Computed values

Q: What does r²SCAN give for MoBiLuO6 (space group Pca21, orthorhombic)?
A: The density ρ is 7.95 g/cc, the ΔE vs. competing phases is 19 meV per atom and the atomization energy per atom is 5.69 eV/atom.

Task: estimate the DD-r2SCANH with spin-orbit coupling result for β-Ga2O3.
Answer: bandgap difference (lowest direct − fundamental, DD-r2SCANH) 0.00 eV